Computed values

According to PBE0-D3(BJ) on r²SCAN+rVV10 geometries, the reaction Zn-O + HF → Zn-F + H-O of one molecule with one Zn-O bond in amorphous Zn₂SiO₄ network (mean over 3 typical bonds) (remark: the same calculation in r2SCAN+rVV10 missed its lab check on reaction energies; a learned potential made the glass; the search is unsure in glasses with a metal; many such bonds gave no path; at some sites the attacked bond doesn't fully break) has a reaction energy ΔE referenced to the isolated molecule and the bare glass, negative if favorable of 0.66 eV.

At the HSE06-D3(BJ)//r²SCAN+rVV10 level, the reaction Si-H* + LaCp3 → Si-La(C5H5)2* + CpH (ligand exchange on a hydrogen-ended surface) on Si(100)-(2×1), with one H on each dimer atom (1.18 nm² cell) (remark: not checked against measurements) shows an E(TS) − E(adsorbed reactants) of 1.10 eV, a ΔE‡ relative to separated reactants of 0.16 eV, a reverse energy barrier from the product state before desorption of 0.08 eV and an overall kinetic barrier (largest E_later − E_earlier over all pairs of states, counting desorption) of 1.69 eV.